Formula & Space group & observed & Functional & Theoretical band gap [eV] \\
\hline
Ag3BO3 & R-3c & - & r2SCAN meta-GGA & 1.2 \\
Ba2S3 & I4_1md, tetragonal & - & HSE06 hybrid DFT & 2.6 \\
Ca7CoNb8F48 & P-1, triclinic & - & r2SCAN meta-GGA & 0.5 \\
Si2Te & P-1, triclinic & - & HSE06 hybrid DFT & 0.5 \\
Na2MgGeO4 & Pc & - & r2SCAN meta-GGA & 4.0 \\
chalcopyrite magnesium germanium arsenide & - & - & r2SCAN+rVV10 & 1.3 \\
Cu2CdSnSe2S2 & C2, monoclinic & - & r2SCAN+rVV10 & 0.1 \\
Cd2SnGeAs4 & I-4, tetragonal & - & HSE06 hybrid DFT & 0.4 \\
Th(HF)(HNO3)15(XeF2)14(NO3)XeF3 & Cm, monoclinic & - & HSE06 hybrid DFT & 2.0 \\
OsSi2 (osmium disilicide) & Cmce, orthorhombic & band gap 1.4 eV (approximate, from intrinsic conduction, high-temperature resistivity) & r2SCAN+rVV10 & 1.1 \\
ZrTa2Se6 & P-31m, trigonal & - & r2SCAN+D4 & 0.0 \\
K3BiCl6 & P4_2/m, tetragonal & - & r2SCAN+rVV10 & 4.2 \\
Ga27As26N & P1, triclinic & - & HSE06 hybrid DFT & 1.0 \\
ScHf4N5 & R-3m, rhombohedral & - & DFT (PBEsol) & 0.0 \\
ZrTaN3 & Pnma & - & r2SCAN meta-GGA & 0.0 \\
brownmillerite Sr2In2O5 & Ima2, orthorhombic & - & DD-r2SCANH with spin-orbit coupling & 3.4 \\
Ni3RuGe2 & Pmc2_1, orthorhombic & - & r2SCAN meta-GGA & 0.0 \\
Pb2CdTeO6 & P21/c & - & HSE06 hybrid DFT & 3.3 \\
Th2SbN2 & I4/mmm, tetragonal & - & r2SCAN meta-GGA & 0.0 \\
SrMg3Cd8Zn4Te16 & I-4, tetragonal & - & HSEsol & 2.0 \\
Al7IrW12O48 & P1, triclinic & - & HSE06 hybrid DFT & 3.9 \\
BaIn & P6_3/mmc, hexagonal & - & r2SCAN+rVV10 & 0.0 \\
GaTiTaO6 & P4_2nm, tetragonal & - & DD-r2SCANH with spin-orbit coupling & 4.0 \\
Cu2ZnSiSe3S & Cm, monoclinic & - & HSE06 hybrid DFT & 1.8 \\
Al15Ge16WO48 & P312, trigonal & - & r2SCAN meta-GGA & 0.7 \\
In3SbS2 & Pmn2_1, orthorhombic & - & HSE06 hybrid DFT & 0.0 \\
HgCd4O5 & R-3m & - & G0W0 with spin-orbit coupling & 1.1 \\
chalcopyrite-type NaPN2 & - & - & HSE06 hybrid DFT & 6.2 \\
Cu2AlBS4 & I-4, tetragonal & - & HSE06 hybrid DFT & 3.0 \\
Rb2K3CuAs2 & P6_3/mmc, hexagonal & - & r2SCAN meta-GGA & 0.5 \\
CuPt-ordered GaAlAs2 & - & - & DD-r2SCANH with spin-orbit coupling & 1.8 \\
pyroxene CaNiGe2O6 & - & - & r2SCAN+U & 3.3 \\